| Compound | Space group | Method | Result |
|---|---|---|---|
| ScCoNiSn | F-43m | DFT (PBEsol) | density 8.05 g/cm³; energy above competing phases 38 meV/atom; states at Fermi level 0.75 per eV per atom |
| YScZrO5 | P1 | r2SCAN meta-GGA | volume 12.6 Å³/atom |
| KPb4B3N6 | Im-3m | r2SCAN meta-GGA | shear modulus 37 GPa; Young's modulus 96 GPa |
| Na2CuNiF6 | P2_1/c | HSE06 hybrid DFT | calculated least direct gap 4.57 eV |